{"compound": "cubic Pt", "space_group": "Fm-3m", "system": "Ge on Pt's site at the 1/2⟨110⟩ 60° dislocation, Burgers vector 1/2⟨110⟩, line along ⟨110⟩, glide plane (111), one defect per 8.3 Å of line", "method": "DFT (PBEsol)", "shortest interatomic distance to Ge at the core [Å]": 2.42, "q_Löwdin(Ge) at the dislocation core [e]": -0.29, "distance from the dislocation core center to the most stable site [Å]": 2.4, "excess Voronoi volume of the lowest-energy site, evaluated in the undecorated dislocation core [%]": 7.7}